First-principles data

thallium antimony ditelluride in R-3m / r²SCAN+rVV10 / bulk-to-shear modulus ratio: 1.64 / compressional wave velocity: 2.99 km s⁻¹ / shear-wave speed c$_{s}$: 1.73 km s⁻¹ / mean sound velocity v$_{m}$: 1.92 km s⁻¹ / Debye temperature (Θ$_{D}$): 178 K / κ$_{min}$: 0.35 W/m·K
Ba3(BO3)2 in C2/m / r2SCAN meta-GGA / bulk-to-shear modulus ratio: 2.24 / compressional wave velocity: 4.39 km s⁻¹ / shear-wave speed c$_{s}$: 2.32 km s⁻¹ / mean sound velocity v$_{m}$: 2.59 km s⁻¹ / Debye temperature (Θ$_{D}$): 308 K / κ$_{min}$: 0.80 W/m·K
PtPdLaCa in Amm2 / r2SCAN meta-GGA (remark: metallic, and in good metals electrons carry most of the heat) / bulk-to-shear modulus ratio: 2.71 / compressional wave velocity: 3.56 km s⁻¹ / shear-wave speed c$_{s}$: 1.77 km s⁻¹ / mean sound velocity v$_{m}$: 1.98 km s⁻¹ / Debye temperature (Θ$_{D}$): 204 K / κ$_{min}$: 0.47 W/m·K
FeRuTe4 in No. 10 / r2SCAN meta-GGA / bulk-to-shear modulus ratio: 1.36 / compressional wave velocity: 4.99 km s⁻¹ / shear-wave speed c$_{s}$: 3.04 km s⁻¹ / mean sound velocity v$_{m}$: 3.36 km s⁻¹ / Debye temperature (Θ$_{D}$): 355 K / κ$_{min}$: 0.78 W/m·K